Compound & Symmetry & Case & Method & Result \\
\hline
CaCu5-type LaCu₅ & P6/mmm & - & LDA & density of states within about 0.2 eV of the Fermi energy 0.671 states/eV per atom \\
hexagonal copper(II) selenide & P6₃/mmc & - & PBEsol+D3(BJ) & density of states within about 0.2 eV of the Fermi energy 0.589 states/eV per atom; ⟨v_F⟩ 5.768 10⁵ m/s \\
cubic tellurium & Pm3̄m & - & PBE+D3(BJ) & density of states within about 0.2 eV of the Fermi energy 0.562 states/eV per atom; ⟨v_F⟩ 15.59 10⁵ m/s \\
La2TiGaO6 & P4/mmm & - & revPBE & density of states within about 0.2 eV of the Fermi energy 0.425 states/eV per atom \\
Ni2CuInBi & P3m1 & on the lattice of Ni2AuInBi & WC & density of states within about 0.2 eV of the Fermi energy 0.371 states/eV per atom \\
Co3Ni3PdZn & P4mm & -1.5% biaxial strain in the (110) plane & LDA & density of states within about 0.2 eV of the Fermi energy 1.231 states/eV per atom; spin polarisation in the vicinity of the Fermi level -71.80 %; maximum local spin moment 1.668 Bohr magnetons \\
monoclinic SnCSi & C2/m & - & LDA & density of states within about 0.2 eV of the Fermi energy 0.103 states/eV per atom; isotropic shear modulus μ (Hill approximation) 74.67 GPa; aggregate Young's modulus Y (VRH) 184.2 GPa \\
TaHf2NbSi4 & Pmmm & - & PBEsol & density of states within about 0.2 eV of the Fermi energy 0.471 states/eV per atom \\
rhombohedral Fe-Ag compound FeAg & R3̄m & - & r2SCAN & density of states within about 0.2 eV of the Fermi energy 0.789 states/eV per atom; ⟨v_F⟩ 4.189 10⁵ m/s; spin polarisation in the vicinity of the Fermi level -66.97 %; maximum local spin moment 3.108 Bohr magnetons \\
Hf2TiNb2N5 & Immm & +0.75% biaxial strain in the (010) plane & PBE & density of states within about 0.2 eV of the Fermi energy 0.443 states/eV per atom; strain energy 2.570 meV/atom; ⟨σ_∥⟩ (tension positive) 4.797 GPa \\
rhombohedral Bi₂MnAlO₆ (bismuth manganese aluminum oxide) & R3 & - & PBEsol & density of states within about 0.2 eV of the Fermi energy 0.296 states/eV per atom; spin polarisation in the vicinity of the Fermi level 100 %; maximum local spin moment 3.565 Bohr magnetons \\
tetragonal Cu₄SnAs (copper tin arsenide) & P4mm & - & PBEsol & density of states within about 0.2 eV of the Fermi energy 0.305 states/eV per atom \\